InAl2BP4 (Imm2) / DFT-PBEsol / heat of formation: 0.1 eV/atom
MgCd2Zn4Te7 (R3m) / DFT (LDA) (remark: doubtful: it includes the strain energy of another functional's geometry) / heat of formation: -0.3 eV/atom